First-principles data

1. BeNa2SiSe4 [I-4]: DD-RSH-CAM computed band gap 4.13 eV
2. (100)-oriented SnAuPd4 surface [C2/m], 8.4-Å-thick slab: HSE06 computed band gap 0.00 eV
3. HgCdS2 [I-42d], neutral Cd on the Hg site (Cd_Hg), 32-atom supercell: DD-RSH-CAM computed widest gap near the Fermi level 1.563 eV, computed gap between filled and empty levels 1.563 eV
4. silver aluminum telluride [I-42d], Zr on the Al site (Zr_Al), 1/10 substitution: r2SCAN net spin moment of the cell 1 μB, largest spin moment on one atom 0.655 μB
5. Ag3PTe2S2 [Pc]: r2SCAN mean distance from S to its nearest neighbour 2.051 Å, mean distance from Te to its nearest neighbour 2.502 Å
6. Ni4Co3V [I4/mmm]: r2SCAN (remark: doubtful) lattice constant a 3.454 Å, lattice constant c 14.54 Å, density 8.853 g/cm³, mean distance to the nearest neighbour 2.442 Å, shortest distance between two atoms 2.442 Å
7. L10 RhV, Co on the vanadium site (Co_V), 1/16 substitution: r2SCAN+rVV10 (remark: doubtful) net spin moment of the cell 2.448 μB
8. Sr4Te3 [R-3m], (10-11) surface, 11.9 Å film: N12-SX computed band gap 0.00 eV
9. In3BiTe4 [I4/mmm], neutral Bi-on-Te antisite (next to 1 Bi and 5 In), 32-atom cell, from the pure elements: PBEsol formation energy 0.53 eV
10. NbK2Br2I4 [C2/m]: r2SCAN formation energy -1.33 eV/atom
11. MoTiSi [Pnma], neutral Mo on the Si site (Mo_Si), 24-atom simulation cell, with respect to the elemental phases: PBEsol formation energy 3.98 eV
12. (110)-oriented Zn2ZrSc surface [Fm-3m], 7.0-Å-thick slab: r2SCAN work function 4.06 eV
13. Ag4CoSc5 [P4/mmm]: BEEF-vdW magnetic moment 0.05 μB/atom
14. ZnRhY, (10-10)-oriented film, approximately 12 Å thick, indexed in the ordered unit cell, with Ir on the outermost Rh sites: HSE06 computed band gap 0.00 eV
15. Sn3Au4Ba2Sb [C222], Li on the Au site (Li_Au) (site 1 of 3), 1/12 substitution: GAM density of states within about 0.4 eV of the Fermi level 0.469 states/eV per atom
16. Pb3Co8Mn4Sb [Pm-3m]: SevenNet-0 (machine-learned potential) transverse speed of sound in a polycrystal 1.676 km/s, elastic Debye temperature 234.9 K
17. HfY2CaAs4 [P2/m], La on the Ca site (La_Ca), 1/4 substitution: r2SCAN lattice constant a 7.006 Å, lattice constant b 4.056 Å, lattice constant c 7.079 Å, mean distance from the doped site to its 6 nearest neighbours 2.937 Å, change in volume per atom 1.019 %
18. (0001)-oriented AlCuW surface [P3112], 4.2-Å-thick slab: r2SCAN+SOC (remark: doubtful: it includes the strain energy of another functional's geometry) surface energy 1.79 J/m2
19. Al2FeMn3B4 [Cm]: SevenNet-l3i5 (machine-learned potential) transverse speed of sound in a polycrystal 4.318 km/s, elastic Debye temperature 687.7 K
20. (100)-oriented ZrSc2YSb2 surface [I4mm], 6.2-Å-thick slab: r2SCAN work function 3.35 eV
21. Sn3Au2 [R-3c], Ag on the Au site (Ag_Au), 1/12 substitution: r2SCAN lattice constant a 7.296 Å, lattice constant c 16.27 Å, mean distance from the doped site to its 7 nearest neighbours 2.820 Å, change in volume per atom 0.088 %
22. (010)-oriented Al2GaAsSb2 surface [Cm], 6.4-Å-thick slab: HSE06 surface energy 0.66 J/m2
23. GeS [Amm2], neutral Ge vacancy (4-fold site), 24-atom cell: r2SCAN+rVV10 density of states within about 0.4 eV of the Fermi level 0.257 states/eV per atom
24. K4Ag2SbBi [Amm2], neutral vacancy on the Ag sublattice (V_Ag), 32-atom simulation cell, with respect to the elemental phases: PBEsol (remark: doubtful) formation energy 0.84 eV